Calculated properties

Zn2SiS4 (space group I-42m), holes by r2SCAN + SOC => Seebeck coefficient (1e+18 cm⁻³ doping, 600 K) 712 μV/K, Seebeck coefficient (1e+19 cm⁻³ doping, 600 K) 514 μV/K, Seebeck coefficient (1e+20 cm⁻³ doping, 600 K) 324 μV/K, Seebeck coefficient (1e+21 cm⁻³ doping, 600 K) 166 μV/K